Calculated properties

r2SCAN+rVV10 with HSE06 band edges predicts that CaZn2P2 (0001) [P-3m1]/indium monoselenide (0001) [P63/mmc] has a valence band offset (film relative to the substrate) of 1.39 eV and a conduction band offset (film relative to the substrate) of 1.77 eV. r2SCAN+rVV10 with HSE06 band edges gives P42/mnm TiO2(100) on F-43m GaN(100) a valence band offset (film relative to the substrate) of -0.236 eV and a conduction band offset (film relative to the substrate) of 0.134 eV. In experiments on the interface of GaN with TiO2, the valence band offset is 0.09 eV (GaN's edge is the higher, oxidised Ti film, XPS) and the conduction band offset is 0.34 eV (GaN's edge is the higher, oxidised Ti film, XPS). r2SCAN+rVV10 with HSE06 band edges predicts that yttrium oxyfluoride (0001) [R-3m]/praseodymium(III) oxide (0001) [P-3m1] (remark: 4f levels left out) has a valence band offset (film relative to the substrate) of 0.356 eV and a conduction band offset (film relative to the substrate) of 1.82 eV. r2SCAN+rVV10 with HSE06 band edges gives erbium oxyselenide (01-11) [P-3m1]/Ho2O2Se (01-11) [P-3m1] (remark: 4f levels left out) a valence band offset (film relative to the substrate) of 0.0382 eV and a conduction band offset (film relative to the substrate) of 0.0496 eV.